Cu (Fm-3m, cubic), ordered alloy with lead at a site fraction x = 1/16 on the copper sublattice, Cu<sub>15</sub>Pb (charge state 0, space group Im-3m) / RPBE / mean lattice constant a (of the host's cell): 3.767 Å